Calculated properties

compound	space group	functional	result
N2H4·H2O	P3121	r²SCAN+rVV10	quadrupole coupling size (N) 5.05 MHz; highest NQR line (N) 4.83 MHz
Mg2Pt2Zn	Immm	r2SCAN	quadrupole coupling size (Zn) 33.9 MHz; highest NQR line (Zn) 9.33 MHz
K2Zr(AsO4)2	P-3	r2SCAN	quadrupole coupling size (Zr) 3.36 MHz; highest NQR line (Zr) 1.01 MHz; field gradient Vzz (As) -6.26 ×10²¹ V/m²; field gradient's asymmetry (As) 0.00; quadrupole coupling size (As) 47.1 MHz; highest NQR line (As) 23.5 MHz
Th2ScB6C3	P6/mmm	r2SCAN	quadrupole coupling size (Sc) 0.692 MHz; highest NQR line (Sc) 0.148 MHz; field gradient Vzz (B) 1.14 ×10²¹ V/m²; field gradient's asymmetry (B) 0.41; quadrupole coupling size (B) 1.12 MHz; highest NQR line (B) 0.577 MHz
Ba2BiAlSe5	Cmc21	r²SCAN+rVV10	quadrupole coupling size (Al) 4.92 MHz; highest NQR line (Al) 1.43 MHz
Mn2TiGa	P4/mmm	r2SCAN	quadrupole coupling size (Ti) 10.9 MHz; highest NQR line (Ti) 2.33 MHz; field gradient Vzz (Ga) 3.04 ×10²¹ V/m²; field gradient's asymmetry (Ga) 0.00; quadrupole coupling size (Ga) 12.6 MHz; highest NQR line (Ga) 6.29 MHz
Sr2BiAlO6	P21/c	r2SCAN	quadrupole coupling size (Bi) 15.5 MHz; highest NQR line (Bi) 2.57 MHz; field gradient Vzz (Al) 0.096 ×10²¹ V/m²; field gradient's asymmetry (Al) 0.27; quadrupole coupling size (Al) 0.341 MHz; highest NQR line (Al) 0.101 MHz
Mo3Co2N	P4132	r2SCAN	quadrupole coupling size (Co) 4.72 MHz; highest NQR line (Co) 1.01 MHz; field gradient Vzz (N) 0.08 ×10²¹ V/m²; field gradient's asymmetry (N) 0.00; quadrupole coupling size (N) 0.041 MHz; highest NQR line (N) 0.031 MHz